Computed values

OFR2 gives Y6Ge3Se2S (space group C2/m) an electronic density of states near the Fermi level (within about 0.4 eV) of 0.248 states/eV per atom.
PBEsol gives Sr2MgAl2In (space group Cm) an electronic density of states near the Fermi level (within about 0.4 eV) of 0.479 states/eV per atom, a G_Hill of 26.07 GPa, an isotropic Young's modulus in the Voigt–Reuss–Hill (VRH) scheme of 64.16 GPa, a highest Gamma-point phonon wavenumber of the calculated cell of 278.2 cm-1, an energy of mixing ΔE_mix (reference states: Sr2MgIn3 and Sr2MgAl3, both in space group Cm) of 8.371 meV atom⁻¹ and a Poisson's ratio (Voigt–Reuss–Hill average) of 0.231.
vdW-DF3-opt2 predicts that Mg2LaZnHg (space group Cmcm) has an electronic density of states near the Fermi level (within about 0.4 eV) of 0.746 states/eV per atom and a highest Gamma-point phonon wavenumber of the calculated cell of 268.3 cm-1.
PBEsol predicts that AgCo2Al3 (space group P4/mmm) has an electronic density of states near the Fermi level (within about 0.4 eV) of 0.477 states/eV per atom and a highest Gamma-point phonon wavenumber of the calculated cell of 375.4 cm-1.
HSE06 gives HfMoGe (space group Pnma) (+1.5% uniaxial strain along [010], other dimensions held) an electronic density of states near the Fermi level (within about 0.4 eV) of 0.324 states/eV per atom, an energy relative to the unstrained structure of 2.866 meV atom⁻¹ and an axial stress under uniaxial loading (tensile positive) of 3.612 GPa.
GAM gives VMoPt4 (space group Pmmm) an electronic density of states near the Fermi level (within about 0.4 eV) of 0.728 states/eV per atom.
r2SCAN gives VSe (space group Pnma) an electronic density of states near the Fermi level (within about 0.4 eV) of 0.760 states/eV per atom.
r2SCAN predicts that Ta6V2CrCo3 (space group Immm) (remark: doubtful) has an electronic density of states near the Fermi level (within about 0.4 eV) of 0.692 states/eV per atom, a spin polarization near the Fermi level of 51.59 %, a highest Gamma-point phonon wavenumber of the calculated cell of 279.8 cm-1, a max. atomic spin moment m_s of 1.350 Bohr magnetons and an energy of mixing ΔE_mix (reference states: Ta2CrCo and Ta2VCo, both in space group Fm-3m) of 4.745 meV atom⁻¹.